Calculations on the Fe_Ga-B_Ga complex in gallium mononitride (GaN) (net spin 4 μB at charge +1 and 5 μB at charge 0) with hybrid DFT (HSE06) (remark: may be a broken-symmetry spin state; such energies were too low in their lab check) yield a vertical emission energy if radiative (electron capture at charge +1) of 1.83 eV and a vertical photoionization energy (hole release from charge +1) of 1.38 eV. With B2GP-PLYP-D3(BJ)//ωB97X-D3(BJ), we obtain for the gas-phase dissociative electron attachment e⁻ + Co(CO)2(NO)(SMe2) → Co(CO)(NO)(SMe2)⁻ + CO (remark: not checked against measurements) a thermochemical threshold energy at 0 K of 0.98 eV. Calculations on W dopant on the C lattice site at the Shockley partial with 30° between its line and Burgers vector in cubic carbon (C) (Fd-3m) (Burgers vector 1/6⟨112⟩, line along ⟨110⟩, glide plane (111), core structure: glide set, with its core atoms paired along the line, one defect per 10.1 Å of line) with DFT (r2SCAN) yield a distance from W to its nearest atom (at the core, charge -2) of 2.02 Å, a Löwdin charge of W (at the core, charge -2) of 0.98 e, a distance of its best site from the core's centre (charge -2) of 1.7 Å and an excess Voronoi volume of its best site in the clean core (charge -2) of -2.7 %. Calculations on an isolated Ir adatom at a close-packed step edge of Nb(110) with r²SCAN+rVV10 (remark: the adatom is metastable, as it's lower once it enters or rearranges the surface; the program warned about an electronic state; the slab's magnetism may be an artefact) yield an energy at the step's foot relative to the terrace of -0.724 eV.